DFT results

WTaAl₁₀ [#149] by HSE06 (remark: without LO-TO splitting) => top zone-centre optical mode 404 cm-1